beta-Si3N4, B_{Si}–B_{Si} complex, charge -1, spin 1/2, about Cs symmetry, nucleus: N with 1 B at 1.60 Å and 2 Si at 1.73 Å, 2.7 Å from the atom with the most spin, mean of 2 alike; HSE06; isotropic ¹⁴N hfcc 3.04 MHz; ¹⁴N dipolar HFCC A_dip (A∥ = A_iso + 2A_dip) 1.01 MHz; e²Qq/h (¹⁴N) -2.66 MHz; electric field gradient asymmetry parameter 0.42; integrated spin magnetization in the atom's Voronoi volume 0.015 electrons; Ns↑ − Ns↓ in the atom's PAW sphere 0.001 electrons